LaPt2In5 in Immm; r2SCAN; average Bader volume of La: 24.5 Å3; average Bader volume of Pt: 26.1 Å3; average Bader volume of In: 21.5 Å3
Sr2Mg4Sn3Bi in P-4m2; r2SCAN; average Bader volume of Sr: 23.0 Å3; average Bader volume of Mg: 8.3 Å3; average Bader volume of Sn: 54.5 Å3; average Bader volume of Bi: 44.8 Å3
RbGdCl4 in P2/c; r2SCAN+rVV10; average Bader volume of Rb: 27.2 Å3; average Bader volume of Gd: 16.9 Å3; average Bader volume of Cl: 34.8 Å3
CaInVCl6 in P312; r2SCAN+U+rVV10; average Bader volume of Ca: 13.2 Å3; average Bader volume of In: 30.8 Å3; average Bader volume of V: 9.4 Å3; average Bader volume of Cl: 32.7 Å3